Crystal & Symmetry & System & Theory & WF [eV] \\
\hline
cubic VNb3 & Fm-3m, #225 & (331) facet & r²SCAN+rVV10 & 4.2 \\
hexagonal PbZr2N & P63/mmc, #194 & (0001) facet & r²SCAN & 4.7 \\